Task: estimate the DFT (r2SCAN) result for the V_O^{0} defect (site 1 of 3) in β-Ni2P2O7 (33 atoms/cell) (remark: not the ground state).
Answer: net spin magnetic moment per cell 12 μB and largest atomic spin magnetic moment 1.732 μB

Task: estimate the DFT-PBEsol result for a neutral In vacancy in Zr6RuIn (R-3) (32-atom cell).
Answer: density of electronic states g(E) within roughly 0.4 eV on either side of the Fermi level 1.049 states/eV per atom

Task: estimate the DFT (r2SCAN) result for a Cu2GaAsSe4(100) slab (#121) (5.7 Å thick film).
Answer: ionisation energy 5.98 eV

Task: estimate the vdW-DF-cx result for the V_Cu^{0} defect in Pt2CuAl2 (#127) (30-atom simulation cell, with respect to the elemental phases) (remark: doubtful: it includes the strain energy of another functional's geometry).
Answer: E_f 0.71 eV

Q: What does DFT (r2SCAN) give for the V_Sr^{0} defect (next to 2 S and 4 Se) in Sr4SSe3 (#13) (32-atom simulation cell, with respect to the elemental phases)?
A: The E_f is 7.66 eV.

Q: What does AK13 give for a neutral S vacancy in Hf3Sn2S2Se8 (P-3m1) (45-atom cell)?
A: The theoretical maximum bandgap in the neighbourhood of the Fermi energy is 0.982 eV and the theoretical energy separation between the highest filled and lowest empty states is 0.982 eV.

Task: estimate the MS-B86bl result for Pb substituting for Si in 1T-SiTe2 (P-3m1) (1 in 9).
Answer: density of electronic states g(E) within roughly 0.4 eV on either side of the Fermi level 0.414 states/eV per atom

Q: What does DFT (r2SCAN) give for Fe2Co2Pd (I4/mmm)?
A: The transverse elastic wave velocity in the polycrystal is 3.095 km/s and the Debye temperature derived from elastic moduli is 447.1 K.

Q: What does hybrid DFT (HSE06) give for the Te_Se defect (site 1 of 6) in a sheet of WMo4S4Se6 (1 in every 12 substituted) (remark: doubtful)?
A: The ionisation energy is 6.04 eV.

Task: estimate the DFT (r2SCAN) result for the Al_Sn defect in stannite Ag2ZnSnTe4 (1 in every 4 substituted).
Answer: a-axis length 6.219 Å, c lattice constant 13.08 Å, ⟨d_NN⟩ (dopant site, 4-fold coordination) 2.650 Å and ΔV_atom/V_atom -1.712 %

Q: What does hybrid DFT (HSE06) give for the (100) surface of Zr2Ni2Sn (P42/mnm) (10.5 Å film)?
A: The work function φ is 3.52 eV.

Task: estimate the r²SCAN+SOC result for the Rh_V^{0} defect (site 1 of 2) in TaV5Rh2 (#115) (32-atom simulation cell, with respect to the elemental phases).
Answer: E_f -0.17 eV

Q: What does mBEEF give for Ta6Nb6Pd3Pt (R3) (remark: doubtful: it includes the strain energy of another functional's geometry)?
A: The ΔE_mix vs. R32 Ta3Nb3Pt2 and R32 Ta3Nb3Pd2 is -0.365 meV/atom.

Task: estimate the DFT (r2SCAN) result for Pd2Si (#157).
Answer: a-axis length 6.458 Å and c lattice constant 3.517 Å

Q: What does r²SCAN+D3(BJ) give for SeS7 (#1)?
A: The directionally averaged hole effective mass (harmonic mean) is 0.903 m0 and the mixing energy relative to Se and S in the C2221 structure is 7.738 meV/atom.

Q: What does vdW-DF3-opt1 give for the (100) surface of Sr2ZnWO6 (I4/m) (11.1 Å film)?
A: The ionisation energy is 5.85 eV.

Task: estimate the DFT (r2SCAN) result for Au2Cu3In (#189).
Answer: volume per atom 15.3 Å³ per atom

Task: estimate the vdW-DF2 result for the Cu_Hf^{0} defect in InCuHfSe3 (#63) (36 atoms/cell) (remark: doubtful).
Answer: net spin magnetic moment per cell 0.371 μB and largest atomic spin magnetic moment 0.075 μB

Q: What does r²SCAN+D3(BJ)-ATM give for Ag2Cu7Al3 (Imm2)?
A: The E_f is -0.11 eV/atom.

Task: estimate the DFT (r2SCAN) result for the Te_P defect (site 1 of 2) in Al5P2As2Sb (#8) (1 in every 10 substituted).
Answer: a-axis length 13.38 Å, unit-cell edge length b 4.051 Å, c lattice constant 9.896 Å, ⟨d_NN⟩ (dopant site, 4-fold coordination) 2.704 Å and ΔV_atom/V_atom 1.206 %

Q: What does DFT (LDA) give for a neutral Te-on-Zn antisite (site 6 of 7) in CdZn7SeTe7 (P1) (32-atom cell, from the pure elements) (remark: doubtful: it includes the strain energy of another functional's geometry)?
A: The E_f is 2.17 eV.

Task: estimate the hybrid DFT (HSE06) result for Sc4CS3 (#65).
Answer: E_f -1.82 eV/atom

Q: What does DFT-PBEsol give for a Ti2V2Mn(101) slab (#139) (11.8 Å thick film)?
A: The surface energy per unit area is 2.64 J/m^2.

Task: estimate the DFT (r2SCAN) result for a Ta6Mo(001) slab (#139) (11.5 Å thick film).
Answer: surface energy per unit area 2.80 J/m^2

Q: What does DFT (r2SCAN) give for MgCd2HgSe4 (#121)?
A: The theoretical bandgap energy is 1.11 eV.

Task: estimate the SG4 result for the V_Ca^{0} defect in CaAuBi (#36) (24 atoms/cell) (remark: doubtful: the average over energy may be far from the value at the Fermi level itself, and can even change the other way).
Answer: density of electronic states g(E) within roughly 0.4 eV on either side of the Fermi level 0.249 states/eV per atom

Q: What does DFT (LDA) give for Ni2SeS3 (P-3m1) (remark: doubtful: it includes the strain energy of another functional's geometry)?
A: The E_f is -0.42 eV/atom.

Task: estimate the DFT-PBEsol result for Sr4Al5Ga (#38).
Answer: transverse elastic wave velocity in the polycrystal 2.693 km/s and Debye temperature derived from elastic moduli 289.5 K

Task: estimate the PET-MAD-S 1.6 (machine-learned potential) result for Pt3Te2 (#155) (remark: without LO-TO splitting).
Answer: highest optical phonon frequency at Γ 181 cm^-1

Q: What does AM05 give for Ba6Ni5O15 (R32) (remark: doubtful: it includes the strain energy of another functional's geometry)?
A: The E_f is -1.86 eV/atom.

Q: What does PET-OMat-S (machine-learned potential) give for the In_Sb^{0} defect in In4P3Sb (#25) (32-atom simulation cell, with respect to the elemental phases)?
A: The E_f is 1.22 eV.

Q: What does DFT (LDA) give for MoP2 (#4)?
A: The density of electronic states g(E) within roughly 0.4 eV on either side of the Fermi level is 0.186 states/eV per atom.